Simulation summary

We ran SevenNet-0 (machine-learned potential) on the titanium niobium carbide Ti5NbC3 (space group P31m, #157) and found that its bulk elastic modulus is 139 GPa.